DFT results

| Compound | System | Method | Remark | Result |
|---|---|---|---|---|
| Si(100)-(2×1), with one Br on each dimer atom | C atom (in C2H6In; bonded to 3 H and In; one of 2 alike) of reacted InMe3 (split into C2H6BrIn (with Br from the slab, with no bond to the surface) and CH3 (on Si)), coverage 0.85 per nm² | PBEsol ΔSCF on r2SCAN+rVV10 geometries | its lab check passed, but had no case like this; other products may be lower | E<sub>B</sub>(C 1s) (adsorbate-free surface E<sub>vac</sub> = 0, calibrated to one experimental line) 288.61 eV |
| hydroxylated monoclinic ZrO2(001), with 7.5 bridging OH per nm² | C atom (in C6H18N3Zr; bonded to 3 H and N; one of 6 alike) of the adsorbed product of the step O-H* + Zr(NMe2)4 → O-Zr(NMe2)3* + HNMe2, coverage 0.93 per nm² | r2SCAN ΔSCF on r2SCAN+rVV10 geometries | its lab check passed, but had no case like this; the product may have lower forms | E<sub>B</sub>(C 1s) (adsorbate-free surface E<sub>vac</sub> = 0, calibrated to one experimental line) 290.43 eV |
| clean β-Si<sub>3</sub>N<sub>4</sub>(0001) surface | C atom (bonded to 2 H and 2 C; C-C 1.49 to 1.53 Å) of intact adsorbed Ru(EtCp)2, at a coverage of 0.67/nm² | r2SCAN ΔSCF on r2SCAN+rVV10 geometries | its lab check passed, but had no case like this; the surface is metastable, as it has a lower form; partly dissociated, with a bond stretched by over 18% | E<sub>B</sub>(C 1s) (adsorbate-free surface E<sub>vac</sub> = 0, calibrated to one experimental line) 290.77 eV |
| bare (0001)-oriented ruthenium surface | C atom (bonded to N and 3 C) of intact adsorbed Ta(NtBu)(NEt2)3, at a coverage of 0.63/nm² | PBEsol ΔSCF on r2SCAN+rVV10 geometries | its lab check passed, but had no case like this | C 1s core-level binding energy (CLBE, Fermi-level reference, aligned to one measured peak) 286.08 eV |
| clean (-111)-oriented monoclinic HfO<sub>2</sub> surface | C atom (bonded to 3 H and Al, and to Hf of the surface) of intact adsorbed AlMe3, at a coverage of 0.76/nm² | PBEsol ΔSCF on r2SCAN+rVV10 geometries | its lab check passed, but had no case like this | E<sub>B</sub>(C 1s) (adsorbate-free surface E<sub>vac</sub> = 0, calibrated to one experimental line) 288.71 eV |
| α-cristobalite SiO<sub>2</sub>(101) surface with 4.9 F atoms per nm² | C atom (in C6H18N3Zr; bonded to 3 H and N; one of 6 alike) of reacted Zr(NMe2)4 (split into C6H18FN3Zr (with F from the slab, on O and Si) and C2H6N (on Si)), at a coverage of 0.61/nm² | HSE06 ΔSCF on r2SCAN+rVV10 geometries | its lab check passed, but had no case like this; other products may be lower | E<sub>B</sub>(C 1s) (adsorbate-free surface E<sub>vac</sub> = 0, calibrated to one experimental line) 292.09 eV |
| ZnO(0001) (wurtzite, hydroxylated, 5.6 bridging OH/nm²) | C atom (in C5H13InNO; bonded to 2 H, C and In) of the adsorbed product of the step O-InMe(dmp)* + H2O → O-In(OH)(dmp)* + CH4 (earlier: InMe2(dmp) binds at O-H and loses Me as CH4; dmp = 3-dimethylaminopropyl), at a coverage of 0.92/nm² | HSE06 ΔSCF on r2SCAN+rVV10 geometries | its lab check passed, but had no case like this; the slab has an unscreened polarization field; the slab's own field lowers the top's lines by roughly 0.2 eV against the substrate's; the product may have lower forms | E<sub>B</sub>(C 1s) (adsorbate-free surface E<sub>vac</sub> = 0, calibrated to one experimental line) 287.42 eV |
| bare (0001)-oriented cobalt surface | C atom (bonded to H and 2 C, and to Co of the surface; C-C 1.43 to 1.44 Å, C-surface Co 2.36 Å; one of 2 alike) of intact adsorbed PhSH, at a coverage of 1.19/nm² | RPBE ΔSCF on r2SCAN+rVV10 geometries | its lab check passed, but had no case like this; at best metastable, as a reacted form is lower | C 1s core-level binding energy (CLBE, Fermi-level reference, aligned to one measured peak) 284.79 eV |
| La<sub>2</sub>O<sub>3</sub>(0001) (hexagonal, hydroxylated, 10.0 OH/nm²) | C atom (in CH3AlCl; bonded to 3 H and Al) of the adsorbed product of the step O-H* + AlMe2Cl → O-AlMeCl* + CH4, at a coverage of 0.83/nm² | r2SCAN ΔSCF on r2SCAN+rVV10 geometries | its lab check passed, but had no case like this; one of several forms of this termination; the surface is metastable, as it has a lower form; the product may have lower forms; a little less sure, as it converged slowly | E<sub>B</sub>(C 1s) (adsorbate-free surface E<sub>vac</sub> = 0, calibrated to one experimental line) 287.54 eV |
| bare Mo(110) | C atom (in C14H20HfO; bonded to 3 H and Hf, and to 2 Mo of the surface) of reacted Hf(MeCp)2Me(OMe) (rearranged), coverage 0.65 per nm² | RPBE ΔSCF on r2SCAN+rVV10 geometries | its lab check passed, but had no case like this; other products may be lower | C 1s core-level binding energy (CLBE, Fermi-level reference, aligned to one measured peak) 283.95 eV |
| clean NiSi(010) surface (indexed in Pnma with b as the shortest axis) | C atom (bonded to 3 H and C; one of 6 alike) of intact adsorbed SiH2(NHtBu)2, at a coverage of 0.44/nm² | PBEsol ΔSCF on r2SCAN+rVV10 geometries | its lab check passed, but had no case like this; the thin slab distorts; the surface is metastable, as it has a lower form; the hole is probably overscreened in this small cell | C 1s core-level binding energy (CLBE, Fermi-level reference, aligned to one measured peak) 285.55 eV |
| bare (111)-oriented iridium surface | C atom (in C5H7CuO2; bonded to O and 2 C; one of 2 alike) of the adsorbed product of the step Cu(acac)2 → Cu(acac)* + acac*, at a coverage of 0.98/nm² | RPBE ΔSCF on r2SCAN+rVV10 geometries | its lab check passed, but had no case like this; the product may have lower forms; a charge-transfer final state, so the main line may lie higher | C 1s core-level binding energy (CLBE, Fermi-level reference, aligned to one measured peak) 285.89 eV |